Computed values

| formula | space group | case | method | remark | result |
|---|---|---|---|---|---|
| orthorhombic Mo₁₀WTi₃Ta₂ | No. 47 | - | r²SCAN | - | mean distance from Ti to its 8 nearest neighbours 2.738 Å |
| H6NC2OCl | P21/m | As substituting for C (next to 3 H), 1 in 8 | r2SCAN+rVV10 | - | net spin moment of the cell 1 μB; largest spin moment on one atom 0.285 μB |
| LaScPt2Ge2 | P-3m1 | - | vdW-DF-C09 | - | density of states within about 0.2 eV of the Fermi level 0.386 states/eV per atom |
| rhombohedral AlCuNi₂ | No. 166 | Si-on-Al substitution, 12.5% Si | PBEsol | doubtful: the average over energy may be far from the value at the Fermi level itself, and can even change the other way | spin polarisation near the Fermi level -13.22 % |
| tetragonal Cr₂B | No. 140 | - | PBEsol | - | density of states within about 0.4 eV of the Fermi level 0.819 states/eV per atom |
| orthorhombic Ni₂TiTaSr₂As₄ | No. 21 | - | r²SCAN | - | mean distance from Ti to its 8 nearest neighbours 2.638 Å |
| tetragonal Ga₄Ti₂Tb(101) surface | No. 139 | 12.6 Å film | PBEsol | - | mean distance to the nearest neighbour 2.646 Å; distance between the film's outermost nuclei 10.72 Å; shortest distance between two atoms 2.571 Å |
| rhombohedral PdIr₂Fe | No. 160 | - | MACE-MPA-0 (machine-learned potential) | - | energy of formation -0.01 eV per atom |